formula, space group, functional, calculated minimum direct gap minus fundamental gap from GLLB-SC [eV]
Cu₂ZrCl₆, P1̄, GLLB-SC, 0.07
CsPt₂S₃, R3̄m, GLLB-SC, 0.03
InGaS₂, P2₁/m, GLLB-SC, 0.00
LiYCl4, I41/a, GLLB-SC, 0.05
BaSrNH, R3m, GLLB-SC, 0.11